Simulation summary

When ThMo$_{2}$O$_{8}$ (thorium molybdate) in #87 is calculated with DFT (r2SCAN), the net moment is 0.00 μB/atom.
When thortveitite-type scandium pyrogermanate is calculated with hybrid DFT (HSE06), the net moment is 0.00 μB/atom.
We ran r2SCAN+rVV10 on Sr$_{3}$Cu$_{2}$Si$_{4}$ in #189 and found that its net moment is 0.00 μB/atom.
When CaTl2Bi in Fm-3m is calculated with DFT (PBEsol), the net moment is 0.00 μB/atom.